Compound; Symmetry; Method; Volume per atom [A^3/atom]
Be2Zn3S4Se; R3m; r2SCAN; 18.1
Al₂FeLa₃O₉; #123; MACE-MPA-0 (machine-learned potential); 11.5